According to r2SCAN+rVV10, the reaction O-H* + Ta(NtBu)(NEt2)3 → O-Ta(NtBu)(NEt2)2* + HNEt2 (first ligand exchange) on hydroxylated α-Al2O3 substrate, (0001) face, bridging OH site density 15.3 nm⁻² (1.37 nm² simulation cell) (remark: this method missed its lab check on barriers; includes a rearrangement after desorption) has a maximum uphill energy along the full pathway through desorption, from any state to any later one of 1.04 eV.